Calculated properties

Task: estimate the r²SCAN result for Cr2B3 (Cmcm).
Answer: ΔHf -0.37 eV atom⁻¹

Q: What does r2SCAN+U give for Co2As2O7 (P-1)?
A: The ΔHf is -1.42 eV atom⁻¹.

Q: What does r2SCAN+rVV10 give for Mg(H2PO2)2·6H2O (P42/nmc)?
A: The ΔHf is -1.25 eV atom⁻¹.

Q: What does r²SCAN give for Pd8In2P (P4/mmm)?
A: The ΔHf is -0.56 eV atom⁻¹.

Task: estimate the r2SCAN+rVV10 result for Bi2AlSe4Br (C2/m).
Answer: ΔHf -0.68 eV atom⁻¹

Q: What does r²SCAN give for SmVO4 (I41/a)?
A: The ΔHf is -3.26 eV atom⁻¹.

Q: What does r²SCAN give for Mg3Cu7Zn2 (R-3m)?
A: The ΔHf is -0.10 eV atom⁻¹.

Task: estimate the r2SCAN+rVV10 result for Na2LiInSb2 (Ibam).
Answer: ΔHf -0.54 eV atom⁻¹

Q: What does r²SCAN give for LaRhGe3 (I4mm)?
A: The ΔHf is -0.80 eV atom⁻¹.

Q: What does r²SCAN give for CaLaB12 (P4/mmm)?
A: The ΔHf is -0.55 eV atom⁻¹.

Task: estimate the r²SCAN result for LiSrY2(BO3)3 (P321).
Answer: ΔHf -3.19 eV atom⁻¹

Q: What does r²SCAN give for TiRh2Ir (P4/mmm)?
A: The ΔHf is -0.71 eV atom⁻¹.

Q: What does r2SCAN+rVV10 give for Rb4Zn7As7 (Cmcm)?
A: The ΔHf is -0.46 eV atom⁻¹.

Q: What does r2SCAN+rVV10 give for Pb2Sn3Se6 (C2/m)?
A: The ΔHf is -0.47 eV atom⁻¹.

Q: What does r²SCAN give for IrCu6Zn10 (P-31m)?
A: The ΔHf is -0.06 eV atom⁻¹.

Task: estimate the r²SCAN result for Sc2Hf (C2/m).
Answer: ΔHf 0.02 eV atom⁻¹

Task: estimate the r2SCAN+U+rVV10 result for Rb2MoBrCl6 (P1).
Answer: ΔHf -1.40 eV atom⁻¹

Task: estimate the r²SCAN result for Fe4Rh5 (I4/mmm).
Answer: ΔHf -0.07 eV atom⁻¹

Q: What does r²SCAN give for TbHSe (P-6m2)?
A: The ΔHf is -1.69 eV atom⁻¹.

Q: What does r2SCAN+rVV10 give for Co2PdTe6 (P-31m)?
A: The ΔHf is -0.24 eV atom⁻¹.

Q: What does r²SCAN give for monoclinic Mg4Zn7?
A: The ΔHf is -0.15 eV atom⁻¹.

Task: estimate the r²SCAN result for SmCuIn (P-62m).
Answer: ΔHf -0.49 eV atom⁻¹

Q: What does r²SCAN give for Sc3As2Te (I4/mmm)?
A: The ΔHf is -1.49 eV atom⁻¹.

Task: estimate the r²SCAN result for TiMn2Ir3 (Cmmm).
Answer: ΔHf -0.66 eV atom⁻¹